MgMnAu14 (P4/mmm), neutral O interstitial, 32-atom cell by DFT-HSE06 (remark: doubtful: the result may have an error that comes from the set-up or the analysis) => largest local spin magnetic moment μ_spin 4.528 μB
KNa2P(010) slab (No. 59), 12.8 Å thin film by DFT-HSE06 => calculated direct band gap 0.914 eV
RhGaSe3 (No. 11), two-dimensional crystal, 3L by DFT (LDA) => calculated bandgap 0.6 eV
Sn4GeTe5(11-20) slab (No. 166), 8.8 Å thin film by DFT-PBEsol => electron affinity 4.1 eV
double perovskite Sr2CeIrO6(010) slab, 5.8 Å thin film by DFT-PBEsol => IP 4.0 eV
Tl3ClBr2(100) slab (No. 71), 11.5 Å thin film by DFT-PBEsol => calculated direct band gap 1.811 eV
molybdenum dichloride dioxide (No. 9), two-dimensional crystal, 2L by DFT-HSE06 => calculated direct band gap 3.279 eV
Y2Pt (No. 62) by DFT-PBEsol => electronic density of states near the Fermi level (within about 0.4 eV) 0.926 states/eV per atom
D019 trinickel aluminide, neutral V_Ni center, 24-atom cell, Ni-rich growth conditions by SevenNet-l3i5 (machine-learned potential) => defect formation enthalpy ΔHf 1.4 eV
CoPd4Al5 (P4/mmm) by DFT-PBEsol => unit cell dimension a 2.957 Å, c-axis lattice parameter 15.48 Å, calculated density 7.601 g/cm3, average nearest-neighbor distance 2.587 Å, minimum distance between any two atoms 2.490 Å
Cu2InFeSe4 (No. 121), Ag_Cu center, 1 of 8 replaced by SevenNet-l3i5 (machine-learned potential) => ΔE_sub 0.3 eV
InGeTe3 (No. 162) by rev-vdW-DF2 => formation energy from the elements -0.2 eV per atom